{"compound": "Ca₃ReN₃", "space_group": "Cmcm", "method": "r²SCAN", "calculated density [g/cm^3]": 5.24, "energy relative to competing phases [meV/atom]": -17, "cohesive energy [eV/atom]": 5.02, "DOS at the Fermi level [per eV per atom]": 0.31}
{"compound": "Li₃UF₆", "space_group": "Cmcm", "system": "compare: mixture", "method": "PBEsol against the same mixture relaxed again", "formation energy with respect to competing phases (PBEsol) [meV/atom]": 37}
{"compound": "BaAl₂(CN₂)₄", "space_group": "P2₁2₁2", "method": "HSE06", "calculated minimum direct band gap [eV]": 3.81}
{"compound": "HgIn2Se3Br2", "space_group": "C2", "method": "r²SCAN+rVV10", "calculated minimum direct band gap [eV]": 1.50}
{"compound": "Zn3BeSe4", "space_group": "P-43m", "system": "(331) surface", "method": "r²SCAN+rVV10", "γ_surf [J/m²]": 0.8}
{"compound": "Pb₂Ti₃SnW₃O₁₈", "space_group": "P1̄", "method": "r²SCAN", "bulk modulus [GPa]": 116}
{"compound": "Sr6CaBi2F10", "space_group": "I4/mmm", "method": "r²SCAN", "V/N [Å^3/atom]": 20}
{"compound": "NdTiTaO6", "space_group": "C2", "method": "r²SCANh, of the electrons alone, at long wavelengths", "n_max − n_min": 0.237, "n": 2.093}
{"compound": "(101)-oriented SnSb₂ surface", "space_group": "P4/mmm", "method": "r²SCAN+rVV10", "γ_surf [J/m²]": 0.6}
{"compound": "VS₃", "space_group": "P2₁/m", "method": "r²SCAN+rVV10", "V/N [Å^3/atom]": 18}
{"compound": "BaPtH₃", "space_group": "I4/mmm", "method": "r²SCAN+rVV10", "E_form [eV/atom]": -0.7}
{"compound": "Ag₂MgSnS₄", "space_group": "I4̄", "method": "r²SCAN+rVV10", "bulk modulus [GPa]": 60}
{"compound": "CaGa₂N₂", "space_group": "R3̄m", "method": "r²SCAN", "net magnetic moment μ [Bohr magnetons per atom]": 0.0}
{"compound": "SbBO₄", "space_group": "I4₁/amd", "method": "HSE06", "E_form [eV/atom]": -1.7}
{"compound": "ScZr₂", "space_group": "R3̄m", "method": "r²SCAN", "E_form [eV/atom]": 0.0}
{"compound": "Mn₂Be₆SnAs₆", "space_group": "P3̄1m", "method": "r²SCAN", "calculated density [g/cm^3]": 4.90, "energy relative to competing phases [meV/atom]": 104, "cohesive energy [eV/atom]": 3.47}